## Au3SnBiSb (Cmcm)
PET-OMAD-S (machine-learned potential) results
remark: doubtful: the cell and its end members may not have kept one structure
energy of mixing ΔE_mix (reference states: Au3SnSb2 and Au3SnBi2, both in space group I4/mmm): 2.483 meV per atom